Computed values

DFT (r2SCAN) predicts that CaHf₄N₆ in C2, #5 has a volume of 13.1 Å³ per atom.
DFT (r2SCAN) predicts that ScGeO in P4/nmm has a density of 4.73 g/cm³, an energy above competing phases of 88 meV/atom, a cohesive energy of 5.84 eV/atom and a states at Fermi level of 0.18 per eV per atom.